Relaxed structures from a DFT study of atomic C adsorbed on Ir(111) precovered with 7.8 CH per nm²

They can include metastable forms and reference structures, such as a clean host or a free molecule. Learned potentials proposed many of the starting structures, and made any amorphous part.

A slab (C8H8Ir96), relaxed in rev-vdW-DF2 with the first 64 atoms held:
112
Lattice="10.9144 0 0 -5.4572 9.4522 0 0 0 27.5" pbc="T T F"
Ir 1.364 0.788 6
Ir 4.093 0.788 6
Ir 6.822 0.788 6
Ir 9.55 0.788 6
Ir 0 3.151 6
Ir 2.729 3.151 6
Ir 5.457 3.151 6
Ir 8.186 3.151 6
Ir -1.364 5.514 6
Ir 1.364 5.514 6
Ir 4.093 5.514 6
Ir 6.822 5.514 6
Ir -2.729 7.877 6
Ir 0 7.877 6
Ir 2.729 7.877 6
Ir 5.457 7.877 6
Ir 0 0 8.228
Ir 2.729 0 8.228
Ir 5.457 0 8.228
Ir 8.186 0 8.228
Ir -1.364 2.363 8.228
Ir 1.364 2.363 8.228
Ir 4.093 2.363 8.228
Ir 6.822 2.363 8.228
Ir -2.729 4.726 8.228
Ir 0 4.726 8.228
Ir 2.729 4.726 8.228
Ir 5.457 4.726 8.228
Ir -4.093 7.089 8.228
Ir -1.364 7.089 8.228
Ir 1.364 7.089 8.228
Ir 4.093 7.089 8.228
Ir 0 1.575 10.456
Ir 2.729 1.575 10.456
Ir 5.457 1.575 10.456
Ir 8.186 1.575 10.456
Ir -1.364 3.938 10.456
Ir 1.364 3.938 10.456
Ir 4.093 3.938 10.456
Ir 6.822 3.938 10.456
Ir -2.729 6.301 10.456
Ir 0 6.301 10.456
Ir 2.729 6.301 10.456
Ir 5.457 6.301 10.456
Ir -4.093 8.665 10.456
Ir -1.364 8.665 10.456
Ir 1.364 8.665 10.456
Ir 4.093 8.665 10.456
Ir 1.364 0.788 12.684
Ir 4.093 0.788 12.684
Ir 6.822 0.788 12.684
Ir 9.55 0.788 12.684
Ir 0 3.151 12.684
Ir 2.729 3.151 12.684
Ir 5.457 3.151 12.684
Ir 8.186 3.151 12.684
Ir -1.364 5.514 12.684
Ir 1.364 5.514 12.684
Ir 4.093 5.514 12.684
Ir 6.822 5.514 12.684
Ir -2.729 7.877 12.684
Ir 0 7.877 12.684
Ir 2.729 7.877 12.684
Ir 5.457 7.877 12.684
Ir -0.004 0.006 14.874
Ir 9.553 2.347 14.919
Ir 1.366 2.365 14.899
Ir 4.09 2.359 14.899
Ir 6.83 2.369 14.865
Ir -2.709 4.734 14.927
Ir -0.001 4.724 14.878
Ir 2.733 4.728 14.867
Ir 5.467 4.723 14.892
Ir -4.092 7.087 14.868
Ir -1.365 7.084 14.877
Ir 1.359 7.066 14.906
Ir 4.108 7.1 14.925
Ir -2.734 9.442 14.93
Ir 0.014 9.449 14.926
Ir 2.72 9.45 14.873
Ir 0.036 1.582 17.129
Ir -1.346 3.914 17.139
Ir 6.826 3.928 17.134
Ir 4.109 3.975 17.138
Ir 2.748 6.314 17.143
Ir 5.476 6.268 17.14
Ir 1.407 8.625 17.137
Ir 2.769 1.556 17.17
Ir 5.432 1.599 17.25
Ir 1.388 3.897 17.242
Ir -2.728 6.291 17.24
Ir 0.009 6.332 17.233
Ir -4.11 8.668 17.231
Ir -1.335 8.705 17.244
Ir 8.181 1.603 17.261
Ir 4.082 8.66 17.256
C -0.038 4.67 18.442
C 2.816 4.768 18.425
C 0.019 0.096 18.463
C 4.066 0.83 18.526
C 6.795 2.459 18.483
C 6.755 7.037 18.458
C -1.349 7.131 18.493
C 2.658 9.411 18.473
H -0.082 4.687 19.539
H 2.846 4.808 19.522
H -0.001 0.13 19.56
H 4.033 0.847 19.622
H 6.799 2.483 19.58
H 6.717 7.05 19.555
H -1.371 7.104 19.59
H 2.617 9.416 19.57

A slab (C8H8Ir96), relaxed in rev-vdW-DF2 with the first 64 atoms held:
112
Lattice="10.9144 0 0 -5.4572 9.4522 0 0 0 27.5" pbc="T T F"
Ir 1.364 0.788 6
Ir 4.093 0.788 6
Ir 6.822 0.788 6
Ir 9.55 0.788 6
Ir 0 3.151 6
Ir 2.729 3.151 6
Ir 5.457 3.151 6
Ir 8.186 3.151 6
Ir -1.364 5.514 6
Ir 1.364 5.514 6
Ir 4.093 5.514 6
Ir 6.822 5.514 6
Ir -2.729 7.877 6
Ir 0 7.877 6
Ir 2.729 7.877 6
Ir 5.457 7.877 6
Ir 0 0 8.228
Ir 2.729 0 8.228
Ir 5.457 0 8.228
Ir 8.186 0 8.228
Ir -1.364 2.363 8.228
Ir 1.364 2.363 8.228
Ir 4.093 2.363 8.228
Ir 6.822 2.363 8.228
Ir -2.729 4.726 8.228
Ir 0 4.726 8.228
Ir 2.729 4.726 8.228
Ir 5.457 4.726 8.228
Ir -4.093 7.089 8.228
Ir -1.364 7.089 8.228
Ir 1.364 7.089 8.228
Ir 4.093 7.089 8.228
Ir 0 1.575 10.456
Ir 2.729 1.575 10.456
Ir 5.457 1.575 10.456
Ir 8.186 1.575 10.456
Ir -1.364 3.938 10.456
Ir 1.364 3.938 10.456
Ir 4.093 3.938 10.456
Ir 6.822 3.938 10.456
Ir -2.729 6.301 10.456
Ir 0 6.301 10.456
Ir 2.729 6.301 10.456
Ir 5.457 6.301 10.456
Ir -4.093 8.665 10.456
Ir -1.364 8.665 10.456
Ir 1.364 8.665 10.456
Ir 4.093 8.665 10.456
Ir 1.364 0.788 12.684
Ir 4.093 0.788 12.684
Ir 6.822 0.788 12.684
Ir 9.55 0.788 12.684
Ir 0 3.151 12.684
Ir 2.729 3.151 12.684
Ir 5.457 3.151 12.684
Ir 8.186 3.151 12.684
Ir -1.364 5.514 12.684
Ir 1.364 5.514 12.684
Ir 4.093 5.514 12.684
Ir 6.822 5.514 12.684
Ir -2.729 7.877 12.684
Ir 0 7.877 12.684
Ir 2.729 7.877 12.684
Ir 5.457 7.877 12.684
Ir 10.904 0.002 14.874
Ir 1.378 2.354 14.892
Ir 4.112 2.354 14.91
Ir 6.831 2.357 14.884
Ir 9.539 2.368 14.899
Ir -2.719 4.718 14.885
Ir -0.001 4.733 14.858
Ir 2.73 4.728 14.923
Ir 5.476 4.72 14.903
Ir -4.087 7.089 14.907
Ir -1.354 7.089 14.93
Ir 1.354 7.089 14.871
Ir 4.106 7.086 14.902
Ir -2.727 9.443 14.897
Ir 0.005 9.449 14.887
Ir 2.713 9.439 14.918
Ir 2.753 1.639 17.128
Ir 8.216 1.554 17.135
Ir 0.078 6.247 17.128
Ir 5.414 6.246 17.13
Ir 4.122 8.687 17.137
Ir -0.014 1.587 17.173
Ir 5.464 1.575 17.223
Ir 1.323 3.876 17.192
Ir -1.287 3.954 17.156
Ir 6.849 3.952 17.23
Ir -2.715 6.334 17.219
Ir -4.08 8.659 17.236
Ir -1.407 8.67 17.221
Ir 4.068 3.95 17.32
Ir 2.77 6.329 17.253
Ir 1.378 8.642 17.253
C 10.872 0.035 18.446
C 6.9 2.335 18.43
C -2.628 4.74 18.443
C 2.632 3.091 18.495
C 4.149 5.582 18.533
C 1.34 7.014 18.483
C -2.737 7.878 18.535
C -0.046 9.449 18.478
H 10.818 0.064 19.543
H 6.973 2.287 19.525
H -2.586 4.687 19.539
H 2.581 3.063 19.591
H 4.172 5.622 19.628
H 1.268 7.004 19.578
H -2.73 7.876 19.631
H -0.025 9.437 19.576

A slab (C8H8Ir96), relaxed in rev-vdW-DF2 with the first 64 atoms held:
112
Lattice="10.9144 0 0 -5.4572 9.4522 0 0 0 27.5" pbc="T T F"
Ir 1.364 0.788 6
Ir 4.093 0.788 6
Ir 6.822 0.788 6
Ir 9.55 0.788 6
Ir 0 3.151 6
Ir 2.729 3.151 6
Ir 5.457 3.151 6
Ir 8.186 3.151 6
Ir -1.364 5.514 6
Ir 1.364 5.514 6
Ir 4.093 5.514 6
Ir 6.822 5.514 6
Ir -2.729 7.877 6
Ir 0 7.877 6
Ir 2.729 7.877 6
Ir 5.457 7.877 6
Ir 0 0 8.228
Ir 2.729 0 8.228
Ir 5.457 0 8.228
Ir 8.186 0 8.228
Ir -1.364 2.363 8.228
Ir 1.364 2.363 8.228
Ir 4.093 2.363 8.228
Ir 6.822 2.363 8.228
Ir -2.729 4.726 8.228
Ir 0 4.726 8.228
Ir 2.729 4.726 8.228
Ir 5.457 4.726 8.228
Ir -4.093 7.089 8.228
Ir -1.364 7.089 8.228
Ir 1.364 7.089 8.228
Ir 4.093 7.089 8.228
Ir 0 1.575 10.456
Ir 2.729 1.575 10.456
Ir 5.457 1.575 10.456
Ir 8.186 1.575 10.456
Ir -1.364 3.938 10.456
Ir 1.364 3.938 10.456
Ir 4.093 3.938 10.456
Ir 6.822 3.938 10.456
Ir -2.729 6.301 10.456
Ir 0 6.301 10.456
Ir 2.729 6.301 10.456
Ir 5.457 6.301 10.456
Ir -4.093 8.665 10.456
Ir -1.364 8.665 10.456
Ir 1.364 8.665 10.456
Ir 4.093 8.665 10.456
Ir 1.364 0.788 12.684
Ir 4.093 0.788 12.684
Ir 6.822 0.788 12.684
Ir 9.55 0.788 12.684
Ir 0 3.151 12.684
Ir 2.729 3.151 12.684
Ir 5.457 3.151 12.684
Ir 8.186 3.151 12.684
Ir -1.364 5.514 12.684
Ir 1.364 5.514 12.684
Ir 4.093 5.514 12.684
Ir 6.822 5.514 12.684
Ir -2.729 7.877 12.684
Ir 0 7.877 12.684
Ir 2.729 7.877 12.684
Ir 5.457 7.877 12.684
Ir 0.009 -0.001 14.864
Ir 5.463 0.009 14.913
Ir 8.193 0.016 14.922
Ir 1.371 2.357 14.936
Ir 4.091 2.361 14.881
Ir 6.819 2.363 14.874
Ir 9.547 2.365 14.875
Ir -2.721 4.713 14.933
Ir 0.004 4.726 14.864
Ir 2.718 4.716 14.874
Ir 5.445 4.715 14.917
Ir -1.355 7.091 14.865
Ir 1.367 7.097 14.92
Ir 4.096 7.087 14.911
Ir 6.818 7.089 14.908
Ir -2.722 9.443 14.88
Ir 2.749 1.518 17.133
Ir -1.283 3.919 17.137
Ir 1.358 3.982 17.128
Ir -0.039 6.274 17.141
Ir -1.352 8.647 17.13
Ir -4.093 8.693 17.131
Ir 5.476 1.53 17.236
Ir 8.187 1.597 17.231
Ir 4.07 3.942 17.242
Ir 2.739 6.32 17.238
Ir 5.531 6.255 17.154
Ir 1.416 8.648 17.171
Ir 4.099 8.624 17.242
Ir 0.042 1.569 17.254
Ir 6.822 3.961 17.263
Ir -2.735 6.296 17.258
C 4.031 2.294 18.443
C -1.305 7.122 18.443
C -1.321 2.435 18.461
C 6.822 2.363 18.501
C 2.654 4.727 18.469
C 6.809 5.537 18.535
C 2.705 7.892 18.519
C -5.391 9.381 18.475
H 3.99 2.299 19.54
H -1.239 7.156 19.538
H 6.826 2.37 19.598
H -1.363 2.467 19.558
H 2.609 4.668 19.564
H 6.766 5.562 19.63
H 2.678 7.906 19.616
H -5.36 9.362 19.572

A slab (C8H8Ir96), relaxed in rev-vdW-DF2 with the first 64 atoms held:
112
Lattice="10.9144 0 0 -5.4572 9.4522 0 0 0 27.5" pbc="T T F"
Ir 1.364 0.788 6
Ir 4.093 0.788 6
Ir 6.822 0.788 6
Ir 9.55 0.788 6
Ir 0 3.151 6
Ir 2.729 3.151 6
Ir 5.457 3.151 6
Ir 8.186 3.151 6
Ir -1.364 5.514 6
Ir 1.364 5.514 6
Ir 4.093 5.514 6
Ir 6.822 5.514 6
Ir -2.729 7.877 6
Ir 0 7.877 6
Ir 2.729 7.877 6
Ir 5.457 7.877 6
Ir 0 0 8.228
Ir 2.729 0 8.228
Ir 5.457 0 8.228
Ir 8.186 0 8.228
Ir -1.364 2.363 8.228
Ir 1.364 2.363 8.228
Ir 4.093 2.363 8.228
Ir 6.822 2.363 8.228
Ir -2.729 4.726 8.228
Ir 0 4.726 8.228
Ir 2.729 4.726 8.228
Ir 5.457 4.726 8.228
Ir -4.093 7.089 8.228
Ir -1.364 7.089 8.228
Ir 1.364 7.089 8.228
Ir 4.093 7.089 8.228
Ir 0 1.575 10.456
Ir 2.729 1.575 10.456
Ir 5.457 1.575 10.456
Ir 8.186 1.575 10.456
Ir -1.364 3.938 10.456
Ir 1.364 3.938 10.456
Ir 4.093 3.938 10.456
Ir 6.822 3.938 10.456
Ir -2.729 6.301 10.456
Ir 0 6.301 10.456
Ir 2.729 6.301 10.456
Ir 5.457 6.301 10.456
Ir -4.093 8.665 10.456
Ir -1.364 8.665 10.456
Ir 1.364 8.665 10.456
Ir 4.093 8.665 10.456
Ir 1.364 0.788 12.684
Ir 4.093 0.788 12.684
Ir 6.822 0.788 12.684
Ir 9.55 0.788 12.684
Ir 0 3.151 12.684
Ir 2.729 3.151 12.684
Ir 5.457 3.151 12.684
Ir 8.186 3.151 12.684
Ir -1.364 5.514 12.684
Ir 1.364 5.514 12.684
Ir 4.093 5.514 12.684
Ir 6.822 5.514 12.684
Ir -2.729 7.877 12.684
Ir 0 7.877 12.684
Ir 2.729 7.877 12.684
Ir 5.457 7.877 12.684
Ir 0.011 0.002 14.873
Ir 5.455 0.002 14.891
Ir 8.198 0.001 14.916
Ir 1.37 2.361 14.93
Ir 4.088 2.355 14.886
Ir 6.816 2.352 14.884
Ir 9.542 2.357 14.871
Ir 0.005 4.719 14.862
Ir 2.717 4.719 14.88
Ir 5.449 4.716 14.908
Ir 8.183 4.72 14.923
Ir -4.094 7.098 14.91
Ir -1.344 7.082 14.868
Ir 1.363 7.095 14.926
Ir 4.092 7.087 14.899
Ir -2.706 9.445 14.909
Ir 2.732 1.545 17.139
Ir 8.181 1.623 17.131
Ir 1.354 3.979 17.128
Ir -0.053 6.251 17.128
Ir -4.093 8.696 17.141
Ir 5.505 1.585 17.228
Ir -1.305 3.915 17.153
Ir 6.826 3.946 17.173
Ir 4.089 3.952 17.242
Ir 2.737 6.325 17.23
Ir 5.522 6.264 17.157
Ir -1.362 8.638 17.247
Ir 4.112 8.618 17.237
Ir 1.432 8.666 17.234
Ir 0.029 1.573 17.273
Ir -2.747 6.286 17.252
C 4.044 2.331 18.435
C 9.491 2.403 18.442
C 2.653 4.732 18.461
C 6.791 5.46 18.493
C -1.331 7.012 18.475
C 2.761 7.87 18.544
C -5.392 9.391 18.486
C 0.058 9.443 18.477
H 3.986 2.285 19.531
H 9.426 2.406 19.538
H 2.611 4.673 19.556
H 6.745 5.437 19.588
H -1.247 7.001 19.57
H 2.762 7.867 19.64
H -5.37 9.368 19.583
H 0.031 9.439 19.574
